First-principles data

With SCAN+rVV10, we obtain for Sc substituting for Bi (6-fold site) in laitakarite (Bi4Se3) [R-3m] (1 in 16) a substitution energy of -3.51 eV.
With vdW-DF-cx, we obtain for Ca2H4Pd [I4/mmm] (remark: doubtful: it includes the strain energy of another functional's geometry) a ΔE_f of -0.68 eV atom⁻¹.
Calculations on Hg2In3Li3S8 [P-4] with HISS yield a volume of 23.2 A^3/atom.
With PET-MAD-S 1.6 (machine-learned potential), we obtain for the (010) ClF2GeRb surface [P21/m] (9.0 Å film) a surface energy of 0.17 J m⁻².
Calculations on the (11-20) Cu2Hf surface [P6/mmm] (10.6 Å film) with DFT-r2SCAN yield a surface energy of 2.17 J m⁻².
With DFT-r2SCAN, we obtain for neutral Vac_Mo (15-fold site) in Mo10PSi5 [C2] (32-atom cell, from the pure elements) an energy of formation of 1.52 eV.
With mBEEF, we obtain for a neutral Ta vacancy (next to 2 Mo and 6 Ta) in Ta7Mo [Im-3m] (32-atom cell, Ta-rich) (remark: doubtful: it includes the strain energy of another functional's geometry) an energy of formation of 3.53 eV.
With DFT-HSE06, we obtain for a neutral Au vacancy in Au2Cu2Sn [P4/mbm] (30-atom cell) an electronic DOS in a window of about ±0.4 eV centered on the Fermi energy of 0.232 states/eV per atom.
With DFT-PBEsol, we obtain for P_Si (site 5 of 5) in CSi5Sn6 [Cm] (1 in 15) an electronic DOS in a window of about ±0.4 eV centered on the Fermi energy of 0.201 states/eV per atom.
Calculations on the (10-10) surface of Pd7Cu4Ga [P-3m1] (7.3 Å film) with DFT-PBEsol yield a surface energy of 1.73 J m⁻².
Calculations on the (101) ClLi surface [P42/mnm] (10.1 Å film) with DFT-HSE06 yield a mean nearest-neighbour distance of 2.287 angstrom, a slab thickness d between the centres of the outermost atoms of 8.127 angstrom and a shortest interatomic distance of 2.236 angstrom.
Calculations on Pt_Co (site 2 of 2) in Co2FeNiSe6 [R3] (1 in 6) with DFT-HSE06 yield a substitution energy of 0.30 eV.
With DFT-HSE06, we obtain for As2O6Ra [P-31m] a theoretical energy band gap of 5.23 eV.
With DFT-PBEsol, we obtain for neutral Vac_Ca in a sheet of CaCl6Mn (32-atom cell) a theoretical largest spacing between adjacent energy levels near the Fermi level of 1.505 eV and a theoretical E_gap (HOMO-LUMO) of 0.000 eV.
With r2SCAN+D3(BJ), we obtain for Br_S (site 1 of 5) in PtS5Se3Sn3 [Pm] (1 in 10) a lattice parameter a of 6.409 angstrom, a lattice parameter b of 3.732 angstrom, a unit-cell parameter c of 11.96 angstrom, a mean dopant–neighbour distance over the 3 closest atoms of 2.860 angstrom and a relative change in mean atomic volume of 2.147 %.
With DFT-r2SCAN, we obtain for a (001) film of Pd2Au5Ag2 (about 8 Å thick (on the ordered crystal's own axes), with Zn for the outermost Au) a vacuum work function of 4.13 eV.